Calculated properties

DFT (LDA) run on intermetallic PtAgCu2 (space group I-4m2) (remark: doubtful: it includes the strain energy of another functional's geometry) finished: heat of formation = 0.01 eV/atom